When antipolar Pbca HfO₂ co-doped with 3.12% Al on the cation sublattice and 1.56% F on the anion sublattice (unstressed, disorder represented by a single Hf₃₁AlO₆₃F quasirandom cell) is calculated with LDA (remark: not checked against measurements), the shortest lattice parameter of the pseudocubic cell is 4.940 Å, the bpc (apc ≤ bpc ≤ cpc) is 4.995 Å and the pseudocubic long-axis length is 5.169 Å. We ran r2SCAN+rVV10 on monoclinic (P21/c) HfO2 (clamped to the polar phase's (101) plane at +2% biaxial strain, in its own lowest orientation) (remark: not checked against measurements) and found that its shortest lattice parameter of the pseudocubic cell is 4.990 Å, its bpc (apc ≤ bpc ≤ cpc) is 5.089 Å and its pseudocubic long-axis length is 5.119 Å.